[RPBE//r2SCAN+rVV10] amorphous SiO₂ with 4.1 OH groups per square nanometer, reaction O-H* + SiHMe(OEt)2 → O-SiHMe(OEt)* + EtOH (first ligand exchange), 1.45 nm² cell (remark: r2SCAN+rVV10 missed its lab check on barriers; one patch of a glass that a learned potential made): activation energy from the adsorbed state = 1.22 eV, ETS − E(separated reactants) = 1.22 eV, Ea,rev (from adsorbed products) = 1.12 eV
[r2SCAN+rVV10] amorphous HfO₂ surface bearing 6.7 OH groups per nm², reaction O-H* + Ru(tmm)(CO)3 → O-Ru(CO)3(tmm·H)* (Ru(tmm)(CO)3 = tricarbonyl(trimethylenemethane)ruthenium), 1.19 nm² cell (remark: this method missed its lab check on barriers; one patch of a glass that a learned potential made): activation barrier from the adsorbed state = 1.16 eV, energy of the transition state with respect to the separated reactants = 0.29 eV
[rev-vdW-DF2//r2SCAN+rVV10] hydrogen-terminated Si(110) surface, reaction GaCH3(g) + H* → GaH(CH3)* (insertion in a surface bond) at a surface Si atom, 1.25 nm² cell (remark: not checked against measurements): activation energy from the adsorbed state = 0.55 eV, barrier height measured from the separated reactants = 0.23 eV, ΔE‡_rev = 1.33 eV, effective activation barrier E_eff (maximum height of any state above any preceding state) = 0.55 eV
[RPBE//r2SCAN+rVV10] β-Si3N4(0001) with 6.0 OH and 6.0 NH per nm², etch step (*N)2(*NH)Si(OH) + HCl(g) → (*N)2(*NH)SiCl + H2O(g) (HCl replacing OH), 1.50 nm² cell (remark: r2SCAN+rVV10 missed its lab check on barriers; a lower path may exist; the surface is metastable, as it has a lower form): activation energy from the adsorbed state = 2.03 eV, energy of the transition state with respect to the infinitely separated reactants = 2.00 eV, Ea,rev (from adsorbed products) = 1.71 eV
[RPBE//r2SCAN+rVV10] H-covered Ge(110), reaction SiHCl3(g) + H* → SiHCl2* + HCl(g) (exchange with a surface group; the two bonds swap partners) at a surface Ge atom, 1.36 nm² cell (remark: not checked against measurements): activation energy from the adsorbed state = 2.48 eV, ETS − E(separated reactants) = 2.63 eV, Ea,rev (from adsorbed products) = 1.68 eV, overall energy barrier including desorption (largest rise from any state to a later one) = 2.63 eV
[HSE06-D3(BJ)//r2SCAN+rVV10] amorphous Al₂O₃ surface bearing 7.2 OH groups per nm², reaction SiH3Me → SiH2Me* + H* (SiH3Me = methylsilane), 1.11 nm² cell (remark: r2SCAN+rVV10 missed its lab check on barriers; includes a surface proton's move; one patch of a glass that a learned potential made; the slab has a lower form): activation barrier from the adsorbed state = 1.04 eV
[ωB97M-V//r2SCAN+rVV10] hydroxylated monoclinic ZrO2(-111), with 4.5 bridging OH per nm², reaction O-H* + Hf(MeCp)2Me(OMe) → O-Hf(MeCp)2Me* + MeOH (Hf(MeCp)2Me(OMe) = methoxo(methyl)bis(methylcyclopentadienyl)hafnium), 1.33 nm² cell (remark: r2SCAN+rVV10 missed its lab check on barriers; a lower path may exist; includes a rearrangement of the surface): activation barrier from the adsorbed state = 0.84 eV
[ωB97M-V//r2SCAN+rVV10] amorphous Ta₂O₅ surface bearing 4.7 OH groups per nm², reaction C5H13O2Si* + H2 → C5H14O2Si + H* at a full inhibitor layer of trimethoxy(propyl)silane (bound by Si(nPr)(OMe)3 + H* → SiC5H13O2* + CH4O; 1.6 per nm²), 1.27 nm² cell (remark: r2SCAN+rVV10 missed its lab check on layers' densities and losses; one patch of a glass that a learned potential made; the slab has a lower form): activation barrier from the adsorbed state = 2.56 eV, energy of the transition state with respect to the separated reactants = 2.48 eV, reaction energy with the products still adsorbed, referenced to the separated reactants = 1.33 eV, reaction energy including product desorption, relative to the separated reactants = 2.59 eV, ΔE_des (gaseous product) = 1.26 eV
[optB88-vdW//r2SCAN+rVV10] bare Co(0001), reaction SiMe2(NMe2)2 → SiMe2(NMe2)* + NMe2* (SiMe2(NMe2)2 = bis(dimethylamino)dimethylsilane), 0.84 nm² cell (remark: r2SCAN+rVV10 missed its lab check on barriers; crowded by its periodic images): activation barrier from the adsorbed state = 0.96 eV, energy of the transition state with respect to the separated reactants = -0.28 eV
[r2SCAN+rVV10] otherwise clean silicon (001)-(2×1) surface whose top atomic layer is germanium, reaction H* + H* → H2(g) (recombinative desorption) at the two atoms of one dimer (Ge-H and Ge-H), 2.36 nm² cell (remark: this method missed its lab check on barriers; a higher saddle may lie on the way; other bonds change too; the surface rearranged as it relaxed): activation energy Ea = 2.01 eV, Ea,rev (from adsorbed products) = 0.81 eV
[HSE06-D3(BJ)//r2SCAN+rVV10] HfF₄(100) slab, ligand transfer F* + Si(CH3)4 → CH3* + SiF(CH3)3, which hands CH3 to a top Hf atom (originally bonded to 6 F), 1.52 nm² cell (remark: r2SCAN+rVV10 missed its lab check on barriers): activation energy from the adsorbed state = 1.48 eV, ETS − E_separated reactants = 0.91 eV, reverse activation barrier relative to the adsorbed products = 1.22 eV, overall barrier including desorption (largest rise from any state to a later one) = 1.48 eV
[RPBE//r2SCAN+rVV10] otherwise hydrogen-covered 4H-SiC(11-20), reaction SiCl4(g) → SiCl3* + Cl* (dissociative adsorption; SiCl3 goes to the C atom and Cl to the Si atom) at two bonded surface atoms (bare Si and bare C), 1.07 nm² cell (remark: r2SCAN+rVV10 missed its lab check on barriers): activation energy from the adsorbed state = 0.83 eV, ETS − E(separated reactants) = 1.10 eV, backward reaction barrier = 1.14 eV, ΔE‡_overall, largest rise from any state to a subsequent one = 1.10 eV